Calculated properties

Q: What does r2SCAN meta-GGA give for Li2CdSiSeSTe2 (No. 8)?
A: The mean distance from Se to its 4 nearest neighbours is 2.542 Å and the mean distance from S to its 4 nearest neighbours is 2.418 Å.

Task: estimate the r2SCAN+rVV10 result for ordered Zr0.25Ti0.75S1.75Se0.25 (No. 156) (lattice parameters set to ZrSn3S7Se values).
Answer: mean distance to the nearest neighbour 2.516 Å and mean distance from the Ti site to its 6 nearest neighbours 2.507 Å

Q: What does GGA-PBEsol give for ordered Ga0.75Al0.25Sb0.5As0.5 (No. 38)?
A: The energy of formation is -0.20 eV per atom.

Q: What does optPBE-vdW give for ordered Mg0.5Cd0.5GeP2 (No. 82)?
A: The volume is 23.0 Å³ per atom.

Task: estimate the TPSS result for TiPtGe (No. 187).
Answer: volume 15.3 Å³ per atom

Q: What does r2SCAN meta-GGA give for Al3AsSb2 (I-4m2) (-1.2% biaxial strain in the (001) plane)?
A: The volume is 26.9 Å³ per atom.

Task: estimate the r2SCAN meta-GGA result for MgLa2 (No. 63) (-0.5% (001) biaxial strain).
Answer: volume 33.7 Å³ per atom

Q: What does MS0 give for NaLiSnO3 (C2) (remark: doubtful: it includes the strain energy of another functional's geometry)?
A: The energy of formation is -1.86 eV per atom.

Q: What does DD-r2SCANH give for NaCd2GaSe4 (No. 82)?
A: The theoretical smallest direct gap is 2.404 eV.

Task: estimate the HSE06 hybrid DFT result for Na2MgSnSe4 (No. 82) (external pressure of 1 GPa).
Answer: theoretical band gap 2.65 eV

Q: What does r2SCAN meta-GGA give for WMo3 (Cmmm)?
A: The energy of formation is 0.00 eV per atom.

Q: What does GGA-PBEsol give for BaSrAuBi (No. 216)?
A: The elastic constant C44 is 14.65 GPa, the Poisson's ratio (Hill average) is 0.292, the longitudinal speed of sound in a polycrystal is 2.767 km/s, the transverse speed of sound in a polycrystal is 1.499 km/s and the elastic Debye temperature is 156.3 K.

Task: estimate the GGA-PBEsol result for CaHfV2O8 (No. 119).
Answer: theoretical band gap 2.58 eV

Task: estimate the r2SCAN meta-GGA result for ordered Ga0.5Al0.5As0.5Sb0.5 (No. 25).
Answer: lattice constant a 4.183 Å, lattice constant b 4.185 Å, lattice constant c 5.920 Å, density 4.702 g/cm³ and mean distance to the nearest neighbour 2.529 Å

Q: What does DFT-LDA give for AgInGeTe4 (No. 82) (remark: doubtful: it includes the strain energy of another functional's geometry)?
A: The energy of formation is -0.08 eV per atom.

Q: What does GGA-PBEsol give for Ti3MoAl2C2 (No. 156)?
A: The lowest optical phonon at the zone centre (negative if imaginary) is 94.46 cm⁻¹.